Calculated properties

Formula & Case & Method & Remark & Result \\
\hline
pristine (110) surface of CsCl-type RuSi & primitive surface cell & r2SCAN + Boltzmann transport & this method missed its lab check on pure metals & diffuseness 1 - p of electron scattering (share of drift momentum lost, 0 if specular) 0.272; added resistivity times thickness per surface of a thick film (averaged over current directions) 8.92 μΩ cm nm; added resistivity times thickness per surface of a thick film (current along [001]) 4.24 μΩ cm nm; added resistivity times thickness per surface of a thick film (current along [1-10]) 13.60 μΩ cm nm; diffuseness 1 - p of electron scattering (share of drift momentum lost, 0 if specular) (before relaxation) 0.352; added resistivity times thickness per surface of a thick film (if it were fully diffuse) 32.80 μΩ cm nm \\
hcp Ru(11-20) under a thin melt-quenched RuO2 layer & layer of 41 atoms per nm², mean of 2 samples, 80 Å² surface cell & LAK + Boltzmann transport & the same calculation in r2SCAN missed its lab check; a learned potential made the layer & diffuseness 1 - p of electron scattering (share of drift momentum lost, 0 if specular) 0.773; added resistivity times thickness per surface of a thick film (averaged over current directions) 5.94 μΩ cm nm; added resistivity times thickness per surface of a thick film (current along [0001]) 3.41 μΩ cm nm; added resistivity times thickness per surface of a thick film (current along [1-100]) 8.46 μΩ cm nm \\
fcc Ir(110) under a thin melt-quenched TiN layer & layer of 45 atoms per nm², mean of 2 samples, 125 Å² surface cell & PBEsol + spin-orbit coupling + Boltzmann transport & the same calculation in r2SCAN missed its lab check; a learned potential made the layer; so thin a layer can crystallize, which makes the result depend on the cell & diffuseness 1 - p of electron scattering (share of drift momentum lost, 0 if specular) 0.664; added resistivity times thickness per surface of a thick film (averaged over current directions) 4.88 μΩ cm nm; added resistivity times thickness per surface of a thick film (current along [1-10]) 4.00 μΩ cm nm; added resistivity times thickness per surface of a thick film (current along [001]) 5.76 μΩ cm nm \\
Al-terminated CsCl-type NiAl(111) with 15.6 O atoms per nm², deposited at random and annealed & mean of 2 samples, 128 Å² surface cell & r2SCAN + Boltzmann transport & this method missed its lab check on pure metals & diffuseness 1 - p of electron scattering (share of drift momentum lost, 0 if specular) 0.835; added resistivity times thickness per surface of a thick film 13.18 μΩ cm nm \\
Cl/Rh(100) (fcc Rh) at 4.3 Cl atoms/nm² after random deposition and annealing & mean of 2 samples, 116 Å² surface cell & r2SCAN + Boltzmann transport & this method missed its lab check & diffuseness 1 - p of electron scattering (share of drift momentum lost, 0 if specular) 0.867; added resistivity times thickness per surface of a thick film 5.77 μΩ cm nm \\
I4/mmm Pt2Si(112) with one adsorbed O atom per cell & 137 Å² surface cell & LAK + Boltzmann transport & the same calculation in r2SCAN missed its lab check on pure metals & diffuseness 1 - p of electron scattering (share of drift momentum lost, 0 if specular) 0.814; added resistivity times thickness per surface of a thick film (averaged over current directions) 24.40 μΩ cm nm; added resistivity times thickness per surface of a thick film (current along [11-1]) 20.13 μΩ cm nm; added resistivity times thickness per surface of a thick film (current along [1-10]) 28.65 μΩ cm nm; diffuse-scattering cross-section per defect 1.9 Å²; rise in resistivity times thickness over the clean surface's, scaled to one defect per nm² 0.56 μΩ cm nm \\
CsCl-structured RuAl(110) with a thin SiOCH capping layer made by melt-quenching & layer of 57 atoms per nm², mean of 2 samples, 101 Å² surface cell & LAK + Boltzmann transport & the same calculation in r2SCAN missed its lab check on pure metals; a learned potential made the layer & diffuseness 1 - p of electron scattering (share of drift momentum lost, 0 if specular) 0.660; added resistivity times thickness per surface of a thick film (averaged over current directions) 7.23 μΩ cm nm; added resistivity times thickness per surface of a thick film (current along [001]) 3.30 μΩ cm nm; added resistivity times thickness per surface of a thick film (current along [1-10]) 11.17 μΩ cm nm \\
annealed C adlayer on MnP-type NiSi(010), randomly deposited, areal density 7.9 atoms/nm² & mean of 2 samples, 114 Å² surface cell & r2SCAN + Boltzmann transport & this method missed its lab check on pure metals & diffuseness 1 - p of electron scattering (share of drift momentum lost, 0 if specular) 0.728; added resistivity times thickness per surface of a thick film (averaged over current directions) 15.78 μΩ cm nm; added resistivity times thickness per surface of a thick film (current along [100]) 12.13 μΩ cm nm; added resistivity times thickness per surface of a thick film (current along [001]) 19.43 μΩ cm nm \\
fcc Cu(111) under a thin melt-quenched AlN layer & layer of 43 atoms per nm², mean of 2 samples, 89 Å² surface cell & r2SCAN + Boltzmann transport & this method missed its lab check; a learned potential made the layer; a lower electronic state was found but not used & diffuseness 1 - p of electron scattering (share of drift momentum lost, 0 if specular) 0.602; added resistivity times thickness per surface of a thick film 7.02 μΩ cm nm \\
P21/m AuAl(010) with a flat, clean surface & 160 Å² surface cell, cell with β = 92° & PBEsol + Boltzmann transport & the same calculation in r2SCAN missed its lab check on pure metals & diffuseness 1 - p of electron scattering (share of drift momentum lost, 0 if specular) 0.223; added resistivity times thickness per surface of a thick film (averaged over current directions) 4.47 μΩ cm nm; added resistivity times thickness per surface of a thick film (current along [100]) 6.26 μΩ cm nm; added resistivity times thickness per surface of a thick film (current perpendicular to [100]) 2.68 μΩ cm nm; diffuseness 1 - p of electron scattering (share of drift momentum lost, 0 if specular) (before relaxation) 0.220; added resistivity times thickness per surface of a thick film (if it were fully diffuse) 20.07 μΩ cm nm \\
atomically rough MnP-structured PdSi(010) (self-adatom coverage 0.5 ML, random lattice sites) & mean of 2 samples, 137 Å² surface cell & PBEsol + Boltzmann transport & the same calculation in r2SCAN missed its lab check on pure metals & diffuseness 1 - p of electron scattering (share of drift momentum lost, 0 if specular) 0.912; added resistivity times thickness per surface of a thick film (averaged over current directions) 21.34 μΩ cm nm; added resistivity times thickness per surface of a thick film (current along [100]) 16.07 μΩ cm nm; added resistivity times thickness per surface of a thick film (current along [001]) 26.63 μΩ cm nm \\
fcc Cu(111) capped with a thin melt-quenched Ru layer & layer of 30 atoms per nm², mean of 2 samples, 89 Å² surface cell & PBEsol + Boltzmann transport & the same calculation in r2SCAN missed its lab check; a learned potential made the layer; so thin a layer can crystallize, which makes the result depend on the cell & diffuseness 1 - p of electron scattering (share of drift momentum lost, 0 if specular) 0.708; added resistivity times thickness per surface of a thick film 8.18 μΩ cm nm \\
fcc Ir(111) surface covered by a thin SiOCH layer quenched from the melt & layer of 55 atoms per nm², mean of 2 samples, 102 Å² surface cell & LAK + Boltzmann transport & the same calculation in r2SCAN missed its lab check; a learned potential made the layer & diffuseness 1 - p of electron scattering (share of drift momentum lost, 0 if specular) 0.807; added resistivity times thickness per surface of a thick film 4.77 μΩ cm nm \\
Pnma Rh2Si(010) with 12.4 O atoms per nm², deposited at random and annealed & mean of 2 samples, 80 Å² surface cell & LAK + Boltzmann transport & the same calculation in r2SCAN missed its lab check on pure metals; a wider cell would probably scatter more; some of the deposited atoms didn't stay & diffuseness 1 - p of electron scattering (share of drift momentum lost, 0 if specular) 0.700; added resistivity times thickness per surface of a thick film (averaged over current directions) 16.76 μΩ cm nm; added resistivity times thickness per surface of a thick film (current along [100]) 21.77 μΩ cm nm; added resistivity times thickness per surface of a thick film (current along [001]) 11.75 μΩ cm nm \\
flat, uncontaminated (010) face of C49 HfSi$_2$ with Si as the outermost layer & cut with its top layer 2.10 Å above the next (Hf) layer, primitive surface cell & PBEsol + Boltzmann transport & the same calculation in r2SCAN missed its lab check on pure metals & diffuseness 1 - p of electron scattering (share of drift momentum lost, 0 if specular) 0.048; added resistivity times thickness per surface of a thick film (averaged over current directions) 1.08 μΩ cm nm; added resistivity times thickness per surface of a thick film (current along [001]) 0.12 μΩ cm nm; added resistivity times thickness per surface of a thick film (current along [100]) 2.05 μΩ cm nm; diffuseness 1 - p of electron scattering (share of drift momentum lost, 0 if specular) (before relaxation) 0.037; added resistivity times thickness per surface of a thick film (if it were fully diffuse) 22.69 μΩ cm nm \\
D022 Al3Ti(112) with a flat, clean surface & primitive surface cell & r2SCAN + Boltzmann transport & this method missed its lab check on pure metals & diffuseness 1 - p of electron scattering (share of drift momentum lost, 0 if specular) 0.671; added resistivity times thickness per surface of a thick film (averaged over current directions) 16.94 μΩ cm nm; added resistivity times thickness per surface of a thick film (current along [11-1]) 17.68 μΩ cm nm; added resistivity times thickness per surface of a thick film (current along [1-10]) 16.15 μΩ cm nm; diffuseness 1 - p of electron scattering (share of drift momentum lost, 0 if specular) (before relaxation) 0.655; added resistivity times thickness per surface of a thick film (if it were fully diffuse) 25.25 μΩ cm nm \\
aluminum-terminated CsCl-type IrAl(111) with an atomically flat, uncontaminated surface & primitive surface cell & r2SCAN + Boltzmann transport & this method missed its lab check on pure metals & diffuseness 1 - p of electron scattering (share of drift momentum lost, 0 if specular) 0.680; added resistivity times thickness per surface of a thick film 29.58 μΩ cm nm; diffuseness 1 - p of electron scattering (share of drift momentum lost, 0 if specular) (before relaxation) 0.683; added resistivity times thickness per surface of a thick film (if it were fully diffuse) 43.47 μΩ cm nm \\
atomically rough CsCl-structured RuAl(110) (self-adatom coverage 0.25 ML, random lattice sites) & mean of 2 samples, 101 Å² surface cell & r2SCAN + Boltzmann transport & this method missed its lab check on pure metals & diffuseness 1 - p of electron scattering (share of drift momentum lost, 0 if specular) 0.724; added resistivity times thickness per surface of a thick film (averaged over current directions) 7.89 μΩ cm nm; added resistivity times thickness per surface of a thick film (current along [001]) 4.37 μΩ cm nm; added resistivity times thickness per surface of a thick film (current along [1-10]) 11.41 μΩ cm nm \\
pristine (110) surface of CsCl-type ScAl & primitive surface cell & PBEsol + Boltzmann transport & the same calculation in r2SCAN missed its lab check on pure metals; the bare face reconstructs in a wider cell & diffuseness 1 - p of electron scattering (share of drift momentum lost, 0 if specular) 0.033; added resistivity times thickness per surface of a thick film (averaged over current directions) 1.24 μΩ cm nm; added resistivity times thickness per surface of a thick film (current along [001]) 0.11 μΩ cm nm; added resistivity times thickness per surface of a thick film (current along [1-10]) 2.36 μΩ cm nm; diffuseness 1 - p of electron scattering (share of drift momentum lost, 0 if specular) (before relaxation) 0.029; added resistivity times thickness per surface of a thick film (if it were fully diffuse) 37.96 μΩ cm nm \\
hcp Ru(10-10) with one adsorbed N atom per cell & cut with its top layer 0.78 Å above the next, 92 Å² surface cell & PBEsol + Boltzmann transport & the same calculation in r2SCAN missed its lab check & diffuseness 1 - p of electron scattering (share of drift momentum lost, 0 if specular) 0.717; added resistivity times thickness per surface of a thick film (averaged over current directions) 4.87 μΩ cm nm; added resistivity times thickness per surface of a thick film (current along [1-210]) 6.25 μΩ cm nm; added resistivity times thickness per surface of a thick film (current along [0001]) 3.48 μΩ cm nm; diffuse-scattering cross-section per defect 25.2 Å²; rise in resistivity times thickness over the clean surface's, scaled to one defect per nm² 1.71 μΩ cm nm \\
hcp Ru(11-20) under a thin melt-quenched SiC layer & layer of 45 atoms per nm², mean of 2 samples, 80 Å² surface cell & r2SCAN + Boltzmann transport & this method missed its lab check; a learned potential made the layer & diffuseness 1 - p of electron scattering (share of drift momentum lost, 0 if specular) 0.843; added resistivity times thickness per surface of a thick film (averaged over current directions) 6.49 μΩ cm nm; added resistivity times thickness per surface of a thick film (current along [0001]) 3.51 μΩ cm nm; added resistivity times thickness per surface of a thick film (current along [1-100]) 9.47 μΩ cm nm \\
CrB-type ZrAl(001) with a flat, clean surface & primitive surface cell & PBEsol + Boltzmann transport & the same calculation in r2SCAN missed its lab check on pure metals & diffuseness 1 - p of electron scattering (share of drift momentum lost, 0 if specular) 0.059; added resistivity times thickness per surface of a thick film (averaged over current directions) 1.32 μΩ cm nm; added resistivity times thickness per surface of a thick film (current along [100]) 0.35 μΩ cm nm; added resistivity times thickness per surface of a thick film (current along [010]) 2.30 μΩ cm nm; diffuseness 1 - p of electron scattering (share of drift momentum lost, 0 if specular) (before relaxation) 0.063; added resistivity times thickness per surface of a thick film (if it were fully diffuse) 22.34 μΩ cm nm \\
rough Cu(110) (fcc, 0.75 ML self-adatoms, random lattice sites) & mean of 2 samples, 108 Å² surface cell & r2SCAN + Boltzmann transport & this method missed its lab check & diffuseness 1 - p of electron scattering (share of drift momentum lost, 0 if specular) 0.270; added resistivity times thickness per surface of a thick film (averaged over current directions) 3.55 μΩ cm nm; added resistivity times thickness per surface of a thick film (current along [1-10]) 3.13 μΩ cm nm; added resistivity times thickness per surface of a thick film (current along [001]) 3.97 μΩ cm nm \\
CsCl-type RhAl(110) with one surface Al vacancy per cell & 100 Å² surface cell & LAK + Boltzmann transport & the same calculation in r2SCAN missed its lab check on pure metals; a wider cell would probably scatter more & diffuseness 1 - p of electron scattering (share of drift momentum lost, 0 if specular) 0.291; added resistivity times thickness per surface of a thick film (averaged over current directions) 8.51 μΩ cm nm; added resistivity times thickness per surface of a thick film (current along [001]) 9.26 μΩ cm nm; added resistivity times thickness per surface of a thick film (current along [1-10]) 7.93 μΩ cm nm; diffuse-scattering cross-section per defect 19.2 Å²; rise in resistivity times thickness over the clean surface's, scaled to one defect per nm² 5.61 μΩ cm nm \\